With PBE hop and exchange barriers with kinetic Monte Carlo, we obtain for Rh-on-Rh(100) growth (substrate temperature 750 K, deposition rate 60 ML/s) an atoms swapped into the seed of 0.0 %.